antipolar orthorhombic (Pbca) HfO2 with Gd on 12.5% of the cation sites and compensating vacancies on 3.12% of the O sites, clamped to the polar phase's (001) plane at -2% biaxial strain, in its own lowest orientation, one quasi-random Hf28Gd4O62 cell / r2SCAN+rVV10 / effective coordination number of Gd: 6.7 / mean bond length around Gd: 2.311 Å / effective coordination number of Hf: 6.6 / mean bond length around Hf: 2.123 Å / effective coordination number of O: 3.3 / mean bond length around O: 2.135 Å